Compound & Space group & Method & Largest lasting moment of a d shell in the paramagnet [μB] & Largest instantaneous moment of a d shell [μB] & Mass enhancement of the quasiparticles \\
\hline
orthorhombic Cu3 O5 Sr2 & Cmmm, No. 65 & PBEsol+DMFT & 0.348 & 0.908 & 3.160 \\